DFT results

r²SCAN+rVV10 predicts that SnCl4 adsorbed on bare monoclinic ZrO2(-111) (coverage 0.75 per nm², intact) has a shortest Cl_ads–Zr_surf bond distance of 2.79 Å, a shortest Sn_ads–O_surf bond distance of 1.95 Å and a largest adsorption-induced change in Sn-Cl bond length of 0.267 Å.